Simulation summary

* the reaction RuO2* → RuO* + O* on Ru(0001) precovered with 3.9 C per nm², 1.02 nm² cell: rev-vdW-DF2 (remark: the search may have missed a lower arrangement of the layer) transition-state Ru–O bond length for the bond being broken 2.55 Å, absolute value of the transition-state imaginary frequency, frozen slab 220 cm⁻¹, q_ads(TS), net Bader charge -0.47 e, ΔE_ZPE‡ for the forward reaction -0.02 eV
* reaction Ru(acac)(CO)2* → Ru(CO)2* + acac* on Al-terminated RuAl(100), acac: acetylacetonate: rev-vdW-DF2 (remark: an earlier saddle may be higher) transition-state Ru–O bond length for the bond being broken 3.37 Å, absolute value of the transition-state imaginary frequency, frozen slab 26 cm⁻¹, q_ads(TS), net Bader charge -3.01 e, ΔE_ZPE‡ for the forward reaction -0.03 eV
* reaction Ru(acac)* → Ru* + acac* on Ru/Si-terminated CsCl-type RuSi(110), acac: acetylacetonate: rev-vdW-DF2 transition-state Ru–O bond length for the bond being broken 2.51 Å, absolute value of the transition-state imaginary frequency, frozen slab 54 cm⁻¹, q_ads(TS), net Bader charge -1.33 e, ΔE_ZPE‡ for the forward reaction -0.05 eV